Computed values

formula & symmetry & case & method & remark & Hall carrier concentration nH at 295 K (from the magnitude of the mean RH) [×10²² cm⁻³] & ratio of Hall mobility to mean free path (in nm) at 295 K [cm²/Vs] \\
\hline
cubic SrRu4Sb12 & Im-3, No. 204 & geometry optimized at the r²SCAN level & r2SCAN + Boltzmann transport with a constant mean free path & this method missed its lab check; may not be converged; the bands' parts of the mean Hall coefficient nearly cancel, so unequal scattering could change even its sign & 0.653 & 1.79 \\
cubic Ca3Pb & Pm-3m, No. 221 & geometry optimized at the r²SCAN level & LAK + Boltzmann transport with a constant mean free path & the same calculation in r2SCAN missed its lab check; its Fermi surface is small, so slight doping could change this greatly; it has a gap, or nearly one, in some functional, so may be no metal; the lattice has imaginary phonons at 295 K in one or more functionals & 0.0578 & 2.45 \\
monoclinic Zr2NiP & P21/m, No. 11 & r2SCAN-relaxed structure, b < a < c & LAK + Boltzmann transport with a constant mean free path & the same calculation in r2SCAN missed its lab check; so anisotropic that a polycrystal's value can lie far from the mean & 6.76 & 0.484 \\
tetragonal CaBe2Ge2 & P4/nmm, No. 129 & geometry optimized at the r²SCAN level & LAK + Boltzmann transport with a constant mean free path & the same calculation in r2SCAN missed its lab check; so anisotropic that a polycrystal's value can lie far from the mean & 1.32 & 2.20 \\
δ-TaNi3 & - & r2SCAN-optimized geometry with lattice parameters a < c < b & r2SCAN + spin-orbit coupling + Boltzmann transport with a constant mean free path & the same calculation in r2SCAN missed its lab check; so anisotropic that a polycrystal's value can lie far from the mean & 6.29 & 0.696 \\
tetragonal BaIr2B2 & I4/mmm, No. 139 & geometry optimized at the r²SCAN level & HSE06 + Boltzmann transport with a constant mean free path & the same calculation in r2SCAN missed its lab check & 1.59 & 1.21 \\
tetragonal Ca5Ag3 & I4/mcm, No. 140 & geometry optimized at the r²SCAN level & LAK + Boltzmann transport with a constant mean free path & the same calculation in r2SCAN missed its lab check & 1.39 & 2.18 \\
TaBe12 & I4/mmm & r2SCAN structure & PBEsol + Boltzmann transport with a constant mean free path & the same calculation in r2SCAN missed its lab check & 4.76 & 0.833 \\
orthorhombic ScPtZn & Cmcm, No. 63 & r2SCAN-optimized geometry with lattice parameters a < c < b & HSE06 + Boltzmann transport with a constant mean free path & the same calculation in r2SCAN missed its lab check & 9.76 & 0.483 \\
L21 Ni2TaGa & - & geometry optimized at the r²SCAN level & PBEsol + Boltzmann transport with a constant mean free path & the same calculation in r2SCAN missed its lab check; the lattice has imaginary phonons at 295 K in one or more functionals & 2.19 & 2.33 \\
orthorhombic ZrAu4 & Pnma, No. 62 & r2SCAN-relaxed structure, b < a < c & LAK + Boltzmann transport with a constant mean free path & the same calculation in r2SCAN missed its lab check & 3.73 & 0.794 \\
BaPtGe3 & I4mm & r2SCAN structure & r2SCAN + spin-orbit coupling + Boltzmann transport with a constant mean free path & the same calculation in r2SCAN missed its lab check & 4.50 & 0.734 \\
tetragonal BaPd2Sb2 & P4/nmm, No. 129 & geometry optimized at the r²SCAN level & PBEsol + Boltzmann transport with a constant mean free path & the same calculation in r2SCAN missed its lab check; so anisotropic that a polycrystal's value can lie far from the mean & 3.18 & 1.11 \\
B2 PdAl & - & geometry optimized at the r²SCAN level & PBEsol + Boltzmann transport with a constant mean free path & the same calculation in r2SCAN missed its lab check & 9.68 & 0.799 \\
Ta2N & P-3m1 & r2SCAN structure & LAK + Boltzmann transport with a constant mean free path & the same calculation in r2SCAN missed its lab check & 6.28 & 1.03 \\
MgAg2Cd & Fm-3m & r2SCAN structure & r2SCAN + Boltzmann transport with a constant mean free path & this method missed its lab check & 10.4 & 0.638 \\
ThCr2Si2-type SrPd2Sb2 & - & geometry optimized at the r²SCAN level & HSE06 + Boltzmann transport with a constant mean free path & the same calculation in r2SCAN missed its lab check & 15.6 & 0.259 \\
orthorhombic ZrCuSn & Pnma, No. 62 & r2SCAN-relaxed structure, b < a < c & HSE06 + Boltzmann transport with a constant mean free path & the same calculation in r2SCAN missed its lab check; so anisotropic that a polycrystal's value can lie far from the mean & 1.01 & 2.77 \\
orthorhombic LuCoGe2 & Cmcm, No. 63 & r2SCAN-optimized geometry with lattice parameters a < c < b & LAK + Boltzmann transport with a constant mean free path & the same calculation in r2SCAN missed its lab check; so anisotropic that a polycrystal's value can lie far from the mean & 3.83 & 1.23 \\
MgZn2-type KAu2 & - & geometry optimized at the r²SCAN level & r2SCAN + Boltzmann transport with a constant mean free path & this method missed its lab check & 2.86 & 1.07 \\
monoclinic BaSb2 & P21/m, No. 11 & r2SCAN-relaxed structure, b < a < c & HSE06 + Boltzmann transport with a constant mean free path & the same calculation in r2SCAN missed its lab check; without dispersion, so weakly bound layers or chains may lie too far apart; its Fermi surface is small, so slight doping could change this greatly; this method found a gap on its coarse mesh, which may be false & 0.00603 & 7.98 \\
hexagonal Rh7B3 & P63mc, No. 186 & geometry optimized at the r²SCAN level & LAK + Boltzmann transport with a constant mean free path & the same calculation in r2SCAN missed its lab check & 5.55 & 0.773 \\
tetragonal Hf2Ga & I4/mcm, No. 140 & geometry optimized at the r²SCAN level & HSE06 + Boltzmann transport with a constant mean free path & the same calculation in r2SCAN missed its lab check & 2.25 & 2.25 \\
orthorhombic NbNiTe5 & Cmcm, No. 63 & structure optimized with r2SCAN, axes chosen so that c > b > a & r2SCAN + Boltzmann transport with a constant mean free path & this method missed its lab check; without dispersion, so weakly bound layers or chains may lie too far apart; so anisotropic that a polycrystal's value can lie far from the mean & 0.687 & 2.45 \\